formula	symmetry	theory	result
Ca2Ga2I	#194	r2SCAN+rVV10	highest plasma frequency of any direction 2.54 eV; ratio of the middle to the lowest plasma frequency 4.0
BaZr2Se4	#11	r2SCAN+rVV10	highest plasma frequency of any direction 3.41 eV; ratio of the middle to the lowest plasma frequency 2.9
Ti3Ag7Ga2	#123	r2SCAN+rVV10	highest plasma frequency of any direction 5.32 eV; difference between the highest and the lowest plasma frequency 2.99 eV
In10Pb3Te3	#123	r2SCAN+rVV10	highest plasma frequency of any direction 6.24 eV; difference between the highest and the lowest plasma frequency 3.99 eV
Sr2Pr5Pt7	#63	r2SCAN+rVV10	highest plasma frequency of any direction 4.52 eV; difference between the highest and the lowest plasma frequency 3.55 eV
Ta3WBC3	Cmcm	r2SCAN+rVV10	highest plasma frequency of any direction 6.77 eV; difference between the highest and the lowest plasma frequency 4.50 eV
HfTaC2	#129	r2SCAN+rVV10	highest plasma frequency of any direction 5.99 eV; difference between the highest and the lowest plasma frequency 1.40 eV
CsIn3Bi	#129	r2SCAN+rVV10	highest plasma frequency of any direction 3.82 eV; difference between the highest and the lowest plasma frequency 3.04 eV
NdPt6B2	#191	r2SCAN+rVV10	highest plasma frequency of any direction 5.63 eV; difference between the highest and the lowest plasma frequency 0.39 eV
HgPt2Te2	#166	r2SCAN+rVV10	highest plasma frequency of any direction 6.02 eV; mean plasma frequency within the layers 6.02 eV
Zr2SnB	P63/mmc	r2SCAN+rVV10	highest plasma frequency of any direction 4.66 eV; difference between the highest and the lowest plasma frequency 2.75 eV
Th3Pd5	#189	r2SCAN+rVV10	highest plasma frequency of any direction 3.98 eV; difference between the highest and the lowest plasma frequency 0.92 eV
BaPr4Pt5	#63	r2SCAN+rVV10	highest plasma frequency of any direction 4.93 eV; difference between the highest and the lowest plasma frequency 3.02 eV
Pt5HgSe	#123	r2SCAN+rVV10	highest plasma frequency of any direction 3.51 eV; difference between the highest and the lowest plasma frequency 0.13 eV
La2Os2I	P63/mmc	r2SCAN+rVV10	highest plasma frequency of any direction 2.56 eV; ratio of the middle to the lowest plasma frequency 1.9
Hf2InN	P63/mmc	r2SCAN+rVV10	highest plasma frequency of any direction 4.22 eV; difference between the highest and the lowest plasma frequency 0.45 eV